First-principles data

Compound	Symmetry	System	Method	Remark	Result
In6As5N	P31m	-	PET-OMat-S+D3(BJ) (machine-learned potential)	-	volume 25.9 Å³/atom
W₄S₇Se	P3m1, #156	+2.4% axial strain along [11̄00] at fixed cross-section	PET-OMat-S+D3(BJ) (machine-learned potential)	-	energy relative to the unstrained cell 7.024 meV/atom; uniaxial stress, positive in tension 5.136 GPa
Nb₂AsP	Pc, #7	-	r2SCAN+rVV10	-	density of states within about 0.4 eV of the Fermi level 0.235 states/eV per atom
magnesium cadmium sulfide MgCd₄S₅	I4̄m2, #119	cell parameters taken from MgCd₄Se₅	DFT-PBEsol	-	mean distance to the nearest neighbour 2.617 Å; mean distance from the S site to its 4 nearest neighbours 2.624 Å
magnesium nickel arsenide Mg₆Ni₁₆As₇	Fm3̄m, #225	-	DFT-PBE	-	largest spin moment on one atom 0.000 μB
tin sulfide SnS₂	-	nanosheet, isotropic in-plane strain of +4%	DFT-PBEsol	doubtful	hole mass (harmonic mean over directions) 1.828 m_e
silver indium tin antimonide Ag₄In₂SnSb	Pmm2, #25	-	DFT-PBE	-	formation energy 0.06 eV/atom
FeMnF4	Cmmm	-	SevenNet-0 (machine-learned potential)	-	volume 13.3 Å³/atom
tantalum tungsten molybdenum sulfide TaW₂MoS₈	P6̄m2, #187	-1% (0001) biaxial strain	r2SCAN+rVV10	-	density of states within about 0.4 eV of the Fermi level 0.167 states/eV per atom
ClF₃	Cmc2₁, #36	-	WC	-	hole mass (harmonic mean over directions) 4.003 m_e
manganese selenide MnSe	P6₃/mmc, #194	cell parameters taken from NiSe	DFT-PBEsol	-	magnetic moment 1.38 μB/atom
TiCs₂Ge₃O₉	P6₃/m, #176	-1.5% (0001) biaxial strain	DFT-PBE	-	strain normal to the (0001) plane 0.811 %